{"formula": "product state of O-H* + Ru(cymene)(chd) → O-Ru(cymene)(chd·H)* on amorphous SiO2 with 4.1 OH per nm²", "case": "reaction Ru(cymene)(chd·H)* + H2 → Ru(chd·H)(H2)* + cymene (with further changes of bonds), 1.45 nm² slab cell, gas phase at 10 Pa", "xc": "transition-state theory on ωB97M-V//r2SCAN+rVV10", "remark": "not checked against measurements; a lower path may exist; one patch of a glass that a learned potential made; other bonds change too; the precursor's own reaction is doubtful; the saddle covers only part of the step; the slab has a lower form; with estimated vibrations", "log10 of the net rate per site in s⁻¹ at 150 °C, ignoring competing reactions": -12.3, "log10 of the net rate per site in s⁻¹ at 250 °C, ignoring competing reactions": -8.8, "log10 of the net rate per site in s⁻¹ at 350 °C, ignoring competing reactions": -6.6, "log10 of the net rate per site in s⁻¹ at 450 °C, ignoring competing reactions": -5.0}
{"formula": "amorphous HfO2 with 6.7 OH per nm²", "case": "tetrakis(dimethylamido)hafnium adsorbed on a full inhibitor layer of 1-octanethiol (bound by OctSH + OH* → C8H17S* + H2O; 4.2 per nm²), 1.19 nm² cell", "xc": "rev-vdW-DF2//r2SCAN+rVV10", "remark": "not checked against measurements; one patch of a glass that a learned potential made", "adsorption energy of the intact molecule, negative when bound [eV]": -0.58}
{"formula": "Ru(0001) (clean surface)", "case": "reaction HfCl4 → HfCl3* + Cl* at a full inhibitor layer of 1-octanethiol (bound by OctSH → C8H17S* + ½ H2; 5.7 per nm²), less one molecule per cell,, in-plane cell area 1.57 nm²", "xc": "rev-vdW-DF2//r2SCAN+rVV10", "remark": "not checked against measurements; the reference layer relaxed to a lower form; the top may be a constrained point on the way into the layer", "transition-state level, with the zero of energy at the separated reactants [eV]": 1.14, "inhibitor-induced shift in transition-state energy (inhibited minus uninhibited surface, each at its best site) [eV]": 3.47}
{"formula": "TiN (100), bare", "case": "reaction Ru(chd)(CO)3 → Ru(chd)(CO)2* + CO* (Ru(chd)(CO)3 = tricarbonyl(1,3-cyclohexadiene)ruthenium) at a full inhibitor layer of aniline (bound by aniline → C6H6N* + ½ H2; 4.5 per nm²), in-plane cell area 1.78 nm²", "xc": "r2SCAN+rVV10", "remark": "not checked against measurements; from a constrained structure, not a true saddle", "transition-state level, with the zero of energy at the separated reactants [eV]": 4.05, "reaction barrier from the adsorbed state [eV]": 4.56, "inhibitor-induced shift in transition-state energy (inhibited minus uninhibited surface, each at its best site) [eV]": 4.98}
{"formula": "W(110) (clean surface)", "case": "bis(ethylbenzene)molybdenum adsorbed on a full inhibitor layer of aniline (bound by aniline → C6H6N* + ½ H2; 2.7 per nm²), less one molecule per cell,, 1.48 nm² slab cell, gas phase at 10 Pa", "xc": "transition-state theory on r2SCAN+rVV10", "remark": "not checked against measurements; a structure isn't fully relaxed; crowded by its periodic images; with estimated vibrations", "log10 θ_mol,eq (fractional, non-reactive) at 250 °C": -5.2}
{"formula": "Cu(100) (clean surface)", "case": "reaction MoCl5 → MoCl4* + Cl* at a full inhibitor layer of butanethiol (bound by BuSH → C4H9S* + ½ H2; 5.9 per nm²), 1.01 nm² slab cell, gas phase at 10 Pa", "xc": "transition-state theory on optB88-vdW//r2SCAN+rVV10", "remark": "not checked against measurements; an unconfirmed saddle; each molecule is taken to wait as the bound ion; the adsorbed precursor is ionized, so this holds only at about one per cell; with estimated vibrations", "log10 of the rate constant from the adsorbed state in s⁻¹ at 400 °C": -2.8}
{"formula": "amorphous WO3 (OH coverage 4.1 nm⁻²) as native tungsten oxide, functionalized via O-H* + MoO2Br2 → O-MoO2Br* + HBr", "case": "reaction MoO2Br* + H2 → MoHOBr(OH)*, 1.46 nm² slab cell, gas phase at 10 Pa", "xc": "transition-state theory on HSE06-D3(BJ)//r2SCAN+rVV10", "remark": "not checked against measurements; one patch of a glass that a learned potential made; the product can fall back, so it assumes a further step that takes 1 s; with estimated vibrations", "log10 of the net rate per site in s⁻¹ at 150 °C, ignoring competing reactions": -13.3, "log10 of the net rate per site in s⁻¹ at 250 °C, ignoring competing reactions": -12.7, "log10 of the net rate per site in s⁻¹ at 350 °C, ignoring competing reactions": -12.5, "log10 of the net rate per site in s⁻¹ at 450 °C, ignoring competing reactions": -12.4}